First-principles data

Mn dissolved interstitially in a-SiCN:H with 39% H, defect charge +3, EF at mid-gap, mean over cells (lowest-energy site in each); HSE06 on r2SCAN geometries (remark: not checked against measurements; the glass is a bond-switching model; charge or spin leaves the guest in some cells; an electronic state is unsure; the glass settled further in some cells); solution energy (against a free Mn atom): 2.97 eV
TiSi2 (titanium disilicide) [Cmcm, #63], In on the Ti site (InTi), chemical potentials bounded by the elemental phases or spontaneous vacancy formation, competing compounds not considered; PBEsol on r2SCAN geometries (remark: not checked against measurements); solution energy (Ti-rich, In from bulk In): 5.74 eV; solution energy (Si-rich, In from bulk In): 3.72 eV
MoP (molybdenum monophosphide) [P-6m2, #187], Sn on the Mo site (SnMo), chemical potentials bounded by the elemental phases or spontaneous vacancy formation, competing compounds not considered; r2SCAN (remark: not checked against measurements); solution energy (Mo-rich, Sn from bulk Sn): 4.99 eV; solution energy (P-rich, Sn from bulk Sn): 3.58 eV
ZrB2 (zirconium boride) [P6/mmm, #191], Re on the Zr site (ReZr); optB86b-vdW on r2SCAN geometries (remark: not checked against measurements; may not be converged with the cell's size); solution energy (against bulk Re and bulk Zr): 3.94 eV